Formula, System, Method, Remark, net N gain per ALD cycle at a substrate temperature of 100 °C [atoms/nm²], net Ta gain per ALD cycle at a substrate temperature of 100 °C [atoms/nm²]
"thermal ALD of TaN on N-terminated ε-TaN(10-11) from TaCl5, then N2H4", "doses: 10 Pa for 2 s then 100 Pa for 10 s, with 5 s purges", a mean-field microkinetic model on rev-vdW-DF2 (worse than guessing on published processes), "this model missed its lab check; the model lacks some of a nitride's states, so a lack of growth may be false; no growth of TaN; that may be false, as this functional puts deposition too far uphill", 0.00, 0.00